bare anatase TiO$_2$(101), ligand transfer O* + Hacac → O-H* + acac*, which hands acac to a top Ti atom (originally bonded to 5 O), lateral cell area of 1.55 nm²
functional: r2SCAN+rVV10
O-Ti distance at the transition state (a bond that the reaction forms): 2.49 Å
H-O distance at the transition state (a bond that the reaction forms): 1.26 Å
H-O distance at the transition state (a bond that the reaction breaks): 1.19 Å
lower bound on the transition state's imaginary frequency: 863 cm-1